Computed values

hybrid DFT (HSE06) run on Cd2SnGeP3As (space group P1, #1) finished: calculated band gap = 1.16 eV
MACE-MPA-0 (machine-learned potential) run on Cr2Pd2C (space group R-3m, #166) finished: bulk modulus = 162 GPa
DFT (r2SCAN) run on In5AsSb4(100) surface (space group I-4, #82), t_film = 15.2 Å finished: mean distance to the nearest neighbour = 2.781 Å, distance between the film's outermost nuclei = 14.18 Å, shortest distance between two atoms = 2.657 Å
vdW-DF3-opt1 run on Pb5SnS6 (space group C2/m), (010) surface, 18.7 Å film finished: work function = 4.22 eV
HSE03 run on SrMg2PtSi (space group I4mm) finished: density of states within about 0.4 eV of the Fermi level = 0.347 states/eV per atom
MS-PBEl run on W2Cr(001) surface (space group Cmcm, #63), t_film = 6.5 Å finished: density of states within about 0.2 eV of the Fermi level = 0.949 states/eV per atom
GAM run on UAu2 (space group P6/mmm), (10-10) surface, 12.4 Å film (remark: not the ground state; doubtful: it includes the strain energy of another functional's geometry) finished: surface energy = 0.74 J/m2
SG4 run on Nb3Mo (space group Fmmm, #69) finished: density of states within about 0.4 eV of the Fermi level = 1.061 states/eV per atom
hybrid DFT (HSE06) run on Mn2Fe3Co2(110) surface (space group C2/m, #12), t_film = 11.4 Å finished: density of states within about 0.2 eV of the Fermi level = 0.288 states/eV per atom, spin polarisation near the Fermi level = -17.57 %, largest spin moment on one atom = 4.161 μB
DFT (r2SCAN) run on FeSbSe (space group P2_1/c, #14) finished: volume = 18.0 Å³/atom
DFT (r2SCAN) run on SrIrIn2Ga2 (space group Pmma, #51) finished: lattice constant a = 8.338 Å, lattice constant b = 4.256 Å, lattice constant c = 7.328 Å, density = 8.287 g/cm³, mean distance to the nearest neighbour = 2.718 Å, shortest distance between two atoms = 2.391 Å
r2SCAN+SOC run on YScCu2Ga2 (space group P-3m1, #164), Ta at the Sc position (Ta_Sc), 1 out of 6 (remark: doubtful: it includes the strain energy of another functional's geometry) finished: substitution energy = 1.48 eV
N12-SX run on YAlCO (space group P63mc) finished: calculated band gap = 2.24 eV
r2SCAN+rVV10 run on Ga3Al5P5Sb3 (space group Pmm2, #25), B at the Al position (B_Al) (site 2 of 5), 1 out of 10 finished: calculated widest gap near the Fermi level = 0.675 eV, calculated gap between filled and empty levels = 0.675 eV
hybrid DFT (HSE06) run on YbHg2 (space group P6/mmm, #191), Sc at the Yb position (Sc_Yb), 1 out of 12 (remark: doubtful: it includes the strain energy of another functional's geometry) finished: substitution energy = 0.52 eV
r2SCANh run on CaMg2S3 (space group Immm, #71) finished: calculated widest gap near the Fermi level = 4.184 eV, calculated gap between filled and empty levels = 4.184 eV
DFT-PBEsol run on Pb3Sn2S4Se(100) surface (space group I4mm, #107), t_film = 8.3 Å finished: ionization energy = 4.35 eV
WC run on MgPd2Cu, film with its surfaces parallel to the (110) planes, ≈11-Å-thick layer finished: density of states within about 0.2 eV of the Fermi level = 0.265 states/eV per atom
optPBE-vdW run on NiSnBi, (11-20) film, about 8 Å thick (on the ordered crystal's own axes), with Pb for the outermost Sn (remark: doubtful) finished: density of states within about 0.2 eV of the Fermi level = 0.555 states/eV per atom
DFT (r2SCAN) run on Hf6CuTe2, film with its surfaces parallel to the (10-10) planes, thickness ≈ 13 Å, indices referred to the ordered cell, Zr substituted for the outermost Hf finished: spin polarisation near the Fermi level = 17.32 %, largest spin moment on one atom = 0.646 μB
rev-vdW-DF2 run on NbTe3 (space group Cmcm, #63) finished: density of states within about 0.2 eV of the Fermi level = 0.447 states/eV per atom
r2SCAN+rVV10 run on Hf5Co4Pd(110) surface (space group P4/mmm, #123), t_film = 8.8 Å finished: density of states within about 0.2 eV of the Fermi level = 0.657 states/eV per atom, spin polarisation near the Fermi level = 6.93 %, largest spin moment on one atom = 1.528 μB
PBEsol+DMFT run on BaFeN3 (space group C2/m, #12) finished: calculated band gap = 0.00 eV
DFT (LDA) run on BeAg2SiTe2Se2 (space group C2, #5) finished: median energy of the optical transitions = 3.985 eV
hybrid DFT (HSE06) run on LiTl2TiCl6(10-10) surface (space group P-3m1, #164), t_film = 11.9 Å finished: ionization energy = 5.87 eV
r2SCAN+rVV10+SOC run on Hf3ZrTiN5 (space group R3m, #160) finished: density of states within about 0.4 eV of the Fermi level = 0.320 states/eV per atom
DFT (r2SCAN) run on TiMnAl2 (space group P4/mmm, #123), Re at the Mn position (Re_Mn), 1 out of 8 (remark: doubtful) finished: substitution energy = 0.21 eV
DFT-PBEsol run on La6IrTe2 (space group P31m, #157), neutral interstitial La (La_i), pure-element reservoirs, 27-atom supercell finished: defect formation energy = 2.73 eV
r2SCAN+D3(BJ) run on MgAg2SiS4(100) surface (space group I-42m, #121), t_film = 8.2 Å finished: surface energy = 1.13 J/m2
BEEF-vdW run on BaCu2GeS4 (space group P3_121, #152), neutral H interstitial (H_i), supercell of 24 atoms finished: net spin moment of the cell = 0.918 μB, largest spin moment on one atom = 0.170 μB
PET-OMat-S (machine-learned potential) run on HfZrAu2 (space group P4mm, #99), neutral Hf monovacancy (V_Hf), pure-element reservoirs, 32-atom supercell finished: defect formation energy = 3.06 eV
N12 run on IrRh7 (space group Fm-3m, #225), neutral Ir monovacancy (V_Ir), 32-atom cell, Rh-rich growth conditions (remark: doubtful: it includes the strain energy of another functional's geometry) finished: defect formation energy = 2.02 eV